- gas-phase dissociation GaCl2(OSiMe3)⁺ → GaCl(OSiMe3) + Cl⁺: ωB97M-V//ωB97X-D3(BJ) (remark: not checked against measurements) dissociation energy at 0 K 7.91 eV
- gas-phase dissociation NHtBu⁻ → NtBu⁻ + H, parent molecule: tert-butylaminyl radical: ωB97M-V//ωB97X-D3(BJ) (remark: not checked against measurements) dissociation energy at 0 K 4.10 eV
- the gas-phase dissociation YBr2(NH2)⁻ → YBr(NH2) + Br⁻: ωB97M-V//ωB97X-D3(BJ) (remark: not checked against measurements) dissociation energy at 0 K 2.53 eV
- gas-phase dissociation HfCl3(OtBu)⁺ → HfCl3⁺ + OtBu: ωB97M-V//ωB97X-D3(BJ) (remark: not checked against measurements) dissociation energy at 0 K 3.37 eV
- gas-phase dissociation Rh(Me-amd)(C2H4)⁻ → Rh(C2H4)⁻ + Me-amd, Me-amd: N,N'-dimethylacetamidinato: ωB97M-V//ωB97X-D3(BJ) (remark: not checked against measurements; spin-contaminated) dissociation energy at 0 K 3.52 eV
- gas-phase cleavage of the parent ion NbF<sub>4</sub>⁺ into the fragment ion NbF<sub>3</sub>⁺ and atomic F: ωB97M-V//ωB97X-D3(BJ) (remark: not checked against measurements) dissociation energy at 0 K 5.77 eV
- gas-phase cleavage of the parent ion RhH(OAc)<sub>2</sub>⁺ into the fragment ion Rh(OAc)<sub>2</sub>⁺ and atomic H: ωB97M-V//ωB97X-D3(BJ) (remark: not checked against measurements; a ground state's spin is unsure) dissociation energy at 0 K 2.18 eV
- gas-phase dissociation HfEtCl3⁺ → HfCl3⁺ + C2H5: ωB97M-V//ωB97X-D3(BJ) (remark: not checked against measurements) dissociation energy at 0 K 1.88 eV
- gas-phase dissociation IrCp(CO)(PF3)⁻ → Ir(CO)(PF3) + Cp⁻: ωB97M-V//ωB97X-D3(BJ) (remark: not checked against measurements) dissociation energy at 0 K 2.79 eV
- gas-phase dissociation SiMe3(NCO)⁺ → SiMe2(NCO)⁺ + CH3: ωB97M-V//ωB97X-D3(BJ) (remark: not checked against measurements) dissociation energy at 0 K 0.76 eV
- gas-phase dissociation MoCpCl2⁻ → MoCl2⁻ + Cp: ωB97M-V//ωB97X-D3(BJ) (remark: not checked against measurements) dissociation energy at 0 K 3.22 eV
- gas-phase dissociation In(NMe2)⁺ → In⁺ + NMe2: ωB97M-V//ωB97X-D3(BJ) (remark: not checked against measurements) dissociation energy at 0 K 1.33 eV